DFT results

intermetallic HfVPt<sub>6</sub> in #123; r2SCAN; formation enthalpy: -0.82 eV atom⁻¹
intermetallic SrMgAuGa<sub>2</sub> in #44; r2SCAN; formation enthalpy: -0.58 eV atom⁻¹
rubidium yttrium iodide (Rb<sub>4</sub>YI<sub>7</sub>) in #12; r2SCAN+rVV10; formation enthalpy: -1.63 eV atom⁻¹
Na2Pb3NpSe6 in C2/m; r2SCAN+rVV10; formation enthalpy: -1.11 eV atom⁻¹
lanthanum nickel phosphide (La<sub>3</sub>Ni<sub>6</sub>P<sub>5</sub>) in #59; r2SCAN; formation enthalpy: -1.00 eV atom⁻¹
C<sub>9</sub>H<sub>19</sub>ClN<sub>2</sub>O<sub>2</sub>S<sub>2</sub>Si in #7; r2SCAN+rVV10; formation enthalpy: -0.34 eV atom⁻¹
Au1 O8 P2 Tc1 in #2; r2SCAN; formation enthalpy: -1.76 eV atom⁻¹
C<sub>11</sub>H<sub>12</sub>Cl<sub>2</sub>N<sub>6</sub>O in #2; r2SCAN+rVV10; formation enthalpy: -0.16 eV atom⁻¹
C<sub>20</sub>H<sub>17</sub>NO<sub>8</sub>S<sub>2</sub> in #1; r2SCAN+rVV10; formation enthalpy: -0.23 eV atom⁻¹
cesium thallium tin bromide (Cs<sub>2</sub>Tl<sub>2</sub>SnBr<sub>6</sub>) in #12; r2SCAN+rVV10; formation enthalpy: -1.27 eV atom⁻¹
potassium cobalt chloride (K<sub>3</sub>CoCl<sub>5</sub>) in #140; r2SCAN+U+rVV10; formation enthalpy: -1.85 eV atom⁻¹
La2MnPd3Sb4 in P-4m2; r2SCAN; formation enthalpy: -0.88 eV atom⁻¹
Sr2Ir4InGe3 in P-4m2; r2SCAN; formation enthalpy: -0.60 eV atom⁻¹
C<sub>2</sub>H<sub>9</sub>BKN in #14; r2SCAN+rVV10; formation enthalpy: -0.29 eV atom⁻¹
Au1 O3 Sb1 in #12; r2SCAN; formation enthalpy: -0.97 eV atom⁻¹
C<sub>4</sub>H<sub>12</sub>I<sub>5</sub>N in #15; r2SCAN+rVV10; formation enthalpy: -0.18 eV atom⁻¹
intermetallic Sr<sub>2</sub>NiZn<sub>3</sub> in #25; r2SCAN; formation enthalpy: -0.17 eV atom⁻¹
B4 Gd1 O12 Sc3 in #155; r2SCAN; formation enthalpy: -3.27 eV atom⁻¹
H2 Na1 O2 P1 in #12; r2SCAN+rVV10; formation enthalpy: -1.40 eV atom⁻¹ [experimental value: H2 Na1 O2 P1 (phase not stated): formation enthalpy -200.5 kcal/mol (298 K)]
scandium tantalum niobium carbide (ScTa<sub>2</sub>NbC<sub>4</sub>) in #10; r2SCAN; formation enthalpy: -0.79 eV atom⁻¹
lanthanum cobalt ruthenium boride (LaCoRuB<sub>2</sub>) in #119; r2SCAN; formation enthalpy: -0.48 eV atom⁻¹
NbCrSi in P-62m; r2SCAN; formation enthalpy: -0.46 eV atom⁻¹
Pr3Si2O7Cl3 in P21; r2SCAN; formation enthalpy: -3.24 eV atom⁻¹
strontium beryllium zirconium nitride (SrBeZr<sub>2</sub>N<sub>4</sub>) in #63; r2SCAN; formation enthalpy: -1.69 eV atom⁻¹